Simulation summary

Q: What does r2SCAN+U give for Cd2Mn3O8(100) surface in C2/m?
A: The E_ads(H) on an anion is -0.58 eV.

Task: estimate the r2SCAN+U result for AlTi2O4(001) surface in Fd-3m.
Answer: E_ads(H) on an anion 0.72 eV

Q: What does r2SCAN+U give for the (110) surface of NiAs2O4 in P42/mbc?
A: The E_ads(H) on an anion is 0.82 eV.

Q: What does DFT (r2SCAN) give for ErTa3O9(10-2) surface in P2_1/m?
A: The E_ads(H) on an anion is 0.79 eV.

Task: estimate the r2SCAN+U result for La2ZnNiO6(11-2) surface in P2_1/c (on: anion).
Answer: E_ads(H) on an anion -2.50 eV

Q: What does r2SCAN+U give for the (011) surface of AgMnPO4 in P-1?
A: The E_ads(H) on an anion is 0.70 eV.

Q: What does r2SCAN+U give for a (100)-oriented surface of laihunite (Fe3Si2O8)?
A: The E_ads(H) on an anion is -1.26 eV.

Task: estimate the DFT (r2SCAN) result for Gd3YO6(111) surface in Ia-3 (on: anion).
Answer: E_ads(H) on an anion 0.28 eV

Q: What does r2SCAN+U give for In2V2O7(010) surface in C2/m?
A: The E_ads(H) on an anion is -0.76 eV.

Q: What does r2SCAN+U give for perovskite MnVO3(100) surface in Pnma?
A: The E_ads(H) on an anion is -0.72 eV.

Task: estimate the r2SCAN+U result for ZnNi9O10(120) surface in P-1.
Answer: E_ads(H) on an anion 1.02 eV

Q: What does r2SCAN+U give for Li2CoW2O8(001) surface in P-1?
A: The E_ads(H) on an anion is 0.14 eV.

Task: estimate the r2SCAN+U result for Gd2Mo4O15(1-10) surface in P-1.
Answer: E_ads(H) on an anion -0.73 eV

Task: estimate the r2SCAN+U result for MnSeO3(11-1) surface in P2_1/c.
Answer: E_ads(H) on an anion -0.12 eV

Q: What does r2SCAN+U give for Mg3Co3(AsO4)4(100) surface in P2_1/c?
A: The E_ads(H) on an anion is 0.22 eV.

Task: estimate the DFT (r2SCAN) result for delafossite YCuO2(01-18) surface in R-3m (on: anion).
Answer: E_ads(H) on an anion -0.53 eV